titanium monosilicide [Pnma, #62], P_{i} diffusion, in the direction of most rapid transport, [010]
functional: RPBE + harmonic transition-state theory on rescaled r²SCAN geometries and vibrations
remark: not checked against measurements; most of the impurity would be trapped at vacancies, so a measured diffusivity would be lower
base-10 logarithm of the diffusivity D (m²/s) at 100 °C: -25.6
base-10 logarithm of the diffusivity D (m²/s) at 400 °C: -17.2
base-10 logarithm of the diffusivity D (m²/s) at 800 °C: -13.3
diffusion E_a (local Arrhenius slope, 400 °C): 1.40 eV
log₁₀[D₀/(m² s⁻¹)] at 400 °C: -6.7

dimolybdenum carbide [Pbcn, #60], O_{i} diffusion, [100] direction, where diffusivity is lowest
functional: PBEsol + harmonic transition-state theory on rescaled r²SCAN geometries and vibrations
remark: not checked against measurements; the lowest interstitial has a host atom off its site, which may take a high barrier to reach; in the undisturbed crystal it would dissolve less, bind to vacancies more strongly and perhaps move faster; most of the impurity would be trapped at vacancies, so a measured diffusivity would be lower; reaching this path from the most stable site may cost more
base-10 logarithm of the diffusivity D (m²/s) at 100 °C: -33.7
base-10 logarithm of the diffusivity D (m²/s) at 400 °C: -21.6
base-10 logarithm of the diffusivity D (m²/s) at 800 °C: -16.0
diffusion E_a (local Arrhenius slope, 400 °C): 2.01 eV
log₁₀[D₀/(m² s⁻¹)] at 400 °C: -6.6